Simulation summary

Crystal & Symmetry & Functional & Result \\
\hline
C5A3 (C5A3) & - & r²SCAN & effective mass of electrons 0.46 m_e \\
Pd-Pt-Cu compound Pd$_2$PtCu$_3$ & Cmmm & r²SCAN & real part ε$_1$ of the complex permittivity for 633 nm light -9.1; Im(ε) at 633 nm 16 \\
Ni2ZnB & C2/m, #12 & r²SCAN & width of the hyperbolic region 0.00 eV; interband ε$_2$ averaged over 800–2500 nm 33 \\
TlTaTeO$_6$ & P312 & r2SCAN shifted to the HSE06 gap & refractive index at 589 nm (E ⊥ c) 2.03; n$_c$(589 nm) 1.97 \\
Pt3In2Ge & Cmcm & r²SCAN & Im ε$_{inter}$ at ħω = 0.5 eV 66; Im ε$_{inter}$ at ħω = 0.75 eV 38; Im ε$_{inter}$ at ħω = 1 eV 25; Im ε$_{inter}$ at ħω = 1.25 eV 24; Im ε$_{inter}$ at ħω = 1.5 eV 20; Im ε$_{inter}$ at ħω = 2 eV 12 \\
Cs$_3$Nb$_5$O$_{14}$ (cesium niobium oxide) & P31m & r2SCAN shifted to the HSE06 gap & refractive index in the long-wavelength limit 1.85; high-frequency dielectric constant 3.41; index of refraction at 589 nm 1.88; long-wavelength refractive-index anisotropy 0.012; birefringence value (Δn) at λ = 589 nm 0.004; V$_d$ 33 \\
HgCd$_3$Te$_4$ (mercury cadmium telluride) & I$\bar{4}$2m & r2SCAN+rVV10 & linear pressure coefficient of E$_g$ 68.7 meV/GPa; computed hydrostatic deformation potential of the gap (dE_g/dlnV) -2.94 eV; computed V(∂E$_g$^dir/∂V) -2.94 eV; bulk modulus (K) 42.9 GPa \\
Y-Ag-Ga-Al compound Y$_4$Ag$_2$GaAl & R$\bar{3}$m & r²SCAN & yttrium 4d occupation number per atom 2.0; mean energy of the filled yttrium 4d states measured from the Fermi level -2.04 eV; silver 4d occupation number per atom 9.7; mean energy of the filled silver 4d states measured from the Fermi level -5.23 eV; gallium 4s occupation number per atom 1.2; mean energy of the filled gallium 4s states measured from the Fermi level -6.31 eV \\
CoGeTeO$_6$ & P$\bar{3}$1c & HSE06 & maximum absolute local magnetic moment on Co (atomic-sphere integration) 2.69 μB \\
TaTe2Cl2 & C2/m & r2SCAN+rVV10 & effective mass of electrons 0.49 m_e \\
Sr$_2$GeS$_4$ & Ama2 & r2SCAN+rVV10 & elastic tensor component C$_{44}$ 21.0 GPa; elastic tensor component C$_{55}$ 19.7 GPa; elastic tensor component C$_{66}$ 22.0 GPa \\
CaNi$_2$O$_4$ (calcium nickel oxide) & P2/c & r2SCAN+U & elastic tensor component C$_{11}$ 226 GPa; elastic tensor component C$_{12}$ 116 GPa; elastic tensor component C$_{13}$ 67.8 GPa; elastic tensor component C$_{22}$ 275 GPa; elastic tensor component C$_{23}$ 67.2 GPa; elastic tensor component C$_{33}$ 257 GPa \\